DFT-r2SCAN predicts that Y3Pd4Si4 (Immm, no. 71) has a Re(ε) at 633 nm of -4.6 and an imaginary part of the dielectric function at 633 nm of 8.9.